DFT results

crystal	space group	case	method	remark	formation energy [eV]
Ru3Ge7	Im-3m, #229	neutral Ge vacancy (VGe) (4-fold site), 40-atom cell, Ge-rich	SCAN	doubtful: it includes the strain energy of another functional's geometry	2.17
ordered Sc0.25In0.5Al0.25N	P3m1, #156	neutral In self-interstitial (In(i)), 32-atom cell, from the pure elements	hybrid DFT (HSE06)	doubtful: it includes the strain energy of another functional's geometry	7.07
ordered Mg0.875Zn0.125	P3m1, #156	neutral Zn vacancy (VZn), 72-atom cell, Mg-rich	DFT (PBEsol)	-	0.84
NaAgIn2Te4	I-4	neutral Na vacancy, 32-atom cell, from the pure elements	r2SCAN+D4	doubtful: it includes the strain energy of another functional's geometry	2.72
ordered Ta0.375Nb0.625P	P1, #1	neutral P vacancy (VP) (site 5 of 5), 32-atom cell, from the pure elements	DFT (r2SCAN)	-	4.46
SrMg5In2	Immm, #71	neutral Mg-on-In antisite (MgIn), 24-atom cell, from the pure elements	hybrid DFT (HSE06)	doubtful: it includes the strain energy of another functional's geometry	1.02
Sc3Cu2Zn3	P-62m	neutral He interstitial, 24-atom cell, from the pure elements	DFT (PBEsol)	-	1.49
CsKSeF6	P312	neutral Se interstitial, 27-atom cell, from the pure elements	DFT (r2SCAN)	-	2.62
SOD-ZnO	-	neutral O self-interstitial (O(i)), 24-atom cell, Zn-rich	DFT (PBEsol)	-	4.06
La3CdAlS7	P6_3, #173	neutral Cd self-interstitial (Cd(i)), 24-atom cell, from the pure elements	AM05	doubtful: it includes the strain energy of another functional's geometry	2.56
ordered Ge0.9Si0.1	I-4, #82	neutral Ge-on-Si antisite (GeSi), 40-atom cell, Si-rich	DFT-LDA	-	-0.04
Ga4BAs5	R3m, #160	neutral Ga vacancy (VGa) (site 1 of 4), 40-atom cell, from the pure elements	hybrid DFT (HSE06)	doubtful: it includes the strain energy of another functional's geometry	3.52
HfCoP	Pnma, #62	neutral Hf-on-Co antisite (HfCo), 24-atom cell, from the pure elements	r2SCAN+rVV10	-	2.90
LaY5As6	C2/m, #12	neutral interstitial He (He(i)), 36-atom cell, from the pure elements	N12	doubtful: it includes the strain energy of another functional's geometry	1.56
ordered Hf0.5Ti0.5O2	Pnc2, #30	neutral Ti vacancy (VTi), 24-atom cell, from the pure elements	MS1	doubtful: it includes the strain energy of another functional's geometry	15.27
K2P3	Fddd, #70	neutral K self-interstitial (K(i)), 40-atom cell, P-rich	DFT (PBEsol)	-	1.97